Computed values

GAM predicts that P substituting for S (next to 2 Cr and 1 Sb) in CrSbS3 (Pnma) (1 in 24) has a net spin moment of the cell of 23 μB and a largest spin moment on one atom of 3.206 μB.
DFT-PBEsol gives orthorhombic RuTiHf (Cmcm, #63) a formation energy of -0.46 eV per atom.